Compound & Space group & System & Method & Remark & Result \\
\hline
c-elemental silicon & - & Si interstitial complexed with substitutional As (Si_i–As_Si), net spin 0 μB at charge +3 and 1 μB at charge +2 & HSE06 & one charge is never the lowest (negative U); the pair isn't bound at some charges; such values missed their lab check & reorganisation energy λ for q = +3, starting at the q = +2 equilibrium geometry 0.33 eV; Huang–Rhys factor in charge state +3, starting from the geometry of charge state +2 17; effective phonon energy ħΩ in charge state +3, along the +3/+2 configuration coordinate 20 meV; reorganisation energy λ for q = +2, starting at the q = +3 equilibrium geometry 0.23 eV; Huang–Rhys factor in charge state +2, starting from the geometry of charge state +3 11; effective phonon energy ħΩ in charge state +2, along the +3/+2 configuration coordinate 21 meV \\
the aqueous conversion of [MoO(H3SiO4)(OH)2(H2O)2] (octahedral, doublet, ligand bound by 1 O, protonated at O ×3) to [MoO(H3SiO4)(OH)2(H2O)] (trigonal bipyramidal, doublet, ligand bound by 1 O, protonated at O ×3) & - & balanced by liquid water; ligand, in any protonation state: silicate & ωB97M-V/SMD//B3LYP-D4 with 12 explicit outer waters and a learned potential's vibrations & not checked against measurements; unsure by about 10 kJ/mol & standard Gibbs free energy change at 25 °C 8.0 kJ/mol \\
gold interstitial in amorphous Ti35Al15N50 & - & relaxed from the largest voids, mean over sites & RPBE on r²SCAN geometries & not checked against measurements; a learned potential made the glass; the glass settled further at some sites & solution energy with bulk gold as the reference state 1.01 eV \\
amorphous phase of In-Ga-Zn-O with 10:1:1 cation stoichiometry & - & In atom (bonded to 4 O; to 5 O without the defect; 2.61 Å from the defect) at an O vacancy (charge 0; the missing O was bonded to 2 In and 1 Ga; nearest metals In at 1.7 Å, Ga at 1.8 Å, In at 2.6 Å, Zn at 3.7 Å and Ga at 3.8 Å) & r2SCAN & not checked against measurements; a learned potential made the glass; with the core hole its sign may differ & initial-state In 1s core-level binding energy shift relative to the In average in the defect-free film 0.41 eV; In 1s BE shift (initial state only, same atom, defective minus pristine) 0.33 eV \\
IrO2 (iridium(IV) oxide) & P42/mnm & diffusion of interstitial Ta & r2SCAN & a structure wasn't relaxed in its final electronic state & Bader charge on Ta at the saddle point 2.44 e; μ(Ta) at the transition state 0 μB; saddle-point relaxation volume 18.0 Å3; minimum Ta-O distance at the transition state 1.98 Å; minimum Ta-Ir distance at the transition state 2.54 Å \\
ordered Hf0.5Zr0.5O2 & Pc & Hf-site Y complexed with Hf-site Sr (Y_Hf–Sr_Hf), an ordered alloy, in its lowest form at each charge & r2SCAN & not checked against measurements & relaxation volume at charge -1, Fermi level at the top of the valence band 20.9 Å3; Ω_rel for q = -1 with EF at the conduction-band minimum 18.8 Å3; formation energy shift per percent of tensile biaxial (001) strain, q = -1, at EF = EV -317 meV/%; strain sensitivity of the charged-state formation energy at the VBM, q = -1, uniaxial tensile stress along [100], signed per unit tensile strain -106 meV/% \\
c-boron nitride & - & H interstitial complexed with B-site C (H_i–C_B), charge +1, spin 1/2, about C3v symmetry, nucleus: N with 1 C at 1.44 Å and 3 B at 1.57 to 1.62 Å, 1.44 Å from the atom with the most spin, mean of 3 alike & PBEsol on HSE06 geometries & - & a_iso(¹⁴N) -2.81 MHz; ¹⁴N anisotropic hyperfine constant b (A∥ = a + 2b) 2.43 MHz; quadrupolar coupling constant CQ for nitrogen-14 2.53 MHz; spin-up minus spin-down electron count in the atom's Voronoi cell 0.030 electrons \\
CH3C(CH2)NH adsorbed on the Hf/N-terminated HfN(100) surface & - & - & optB88-vdW//rev-vdW-DF2 & the same calculation in rev-vdW-DF2 missed its lab check & E_f [CH4(g)/NH3(g)/H2(g) reference] 1.07 eV \\
HfO2(-111) (monoclinic, fluorinated surface, 18.3 F/nm²) & - & ligand transfer F* + CH3COOH → CH3COO* + HF, which hands CH3COO to a top Hf atom (originally bonded to 5 F and 3 O), 1.31 nm² cell & rev-vdW-DF2//r²SCAN+rVV10 & not checked against measurements; other bonds change too; the ligand ends on another atom; the starting site has a lower form; the surface is metastable, as it has a lower form & ΔEr from isolated reactants to desorbed products -0.49 eV \\
pristine platinum (111) substrate & - & C atom (in C2H4; bonded to 2 H and C, and to Pt of the surface; one of 2 alike) of the adsorbed product of the step Et* → CH2=CH2* + H* (earlier: Et is adsorbed alone), coverage 0.94 per nm² & r²SCAN on r²SCAN+rVV10 geometries & the program warned about the relaxation's electronic state; the product may have lower forms & ground-state partial charge on C from Bader analysis -0.07 e; Q_Bader of C (final state, incl. core-hole charge) -1.06 e; core-hole-induced increase in the adsorbate's Bader electron count (overestimates CT) 0.82 \\
O vacancy with 2 N in place of 2 O beside it near the interface of amorphous SiO2 on β-Ga2O3(-201) & - & 1.0 Å into the β-Ga2O3 from interface 1 & r2SCAN & one site in one model; involves a charge at which two N have bonded as N2 or its anion; the defect moves or rebonds away from this site; includes a wider rearrangement of the stack; the same calculation in HSE06 missed its lab check & Fermi-level position of the +4/+1 charge-state crossover above the β-Ga2O3 VBM 1.22 eV \\
baddeleyite (zirconium(IV) oxide) & - & Zr-site Sc complexed with O-site N (Sc_Zr–N_O), charge +1, at a 3-fold site of O, C1 symmetry & r2SCAN & - & N–O bond length at the defect 1.393 Å; total spin magnetic moment 1 μB \\